First-principles data

α-cristobalite SiO2 cut along the (101) plane and hydroxylated to 4.9 Q³ Si–OH groups per nm², etch step (*O)3SiH + HF(g) → (*O)3SiF + H2(g) (HF replacing H), simulation cell of 1.63 nm²; r²SCAN+rVV10; Si-F distance at the transition state (a bond that the reaction forms) 2.17 Å; H-H distance at the transition state (a bond that the reaction forms) 0.88 Å; F-H distance at the transition state (a bond that the reaction breaks) 1.32 Å; Si-H distance at the transition state (a bond that the reaction breaks) 1.70 Å; lower bound on the transition state's imaginary frequency 718 cm-1
CH3-terminated Si(111) (one CH3 per top-layer Si), etch step (*Si)3Si(CH3) + HF(g) + H2O(g) → (*Si)2SiF(CH3) + *SiH + H2O(g) (HF breaking the Si-Si back bond, with H2O as the proton's relay), simulation cell of 1.15 nm²; r²SCAN+rVV10; Si-F distance at the transition state (a bond that the reaction forms) 1.95 Å; O-H distance at the transition state (a bond that the reaction forms) 1.02 Å; Si-H distance at the transition state (a bond that the reaction forms) 1.84 Å; F-H distance at the transition state (a bond that the reaction breaks) 1.48 Å; O-H distance at the transition state (a bond that the reaction breaks) 1.35 Å; Si-Si distance at the transition state (a bond that the reaction breaks) 2.56 Å